Calculated properties

Compound, Case, Theory, Metastable E(+1/0) - E_VBM [eV], Metastable acceptor ionization energy (0/-1) [eV], Metastable E(-1/-2) - E_VBM [eV], Metastable E(-2/-3) - E_VBM [eV]
rhombohedral LaAlO3, N_{O}-V_{Al} associate, r2SCAN, 1.91, 1.66, 2.14, 1.23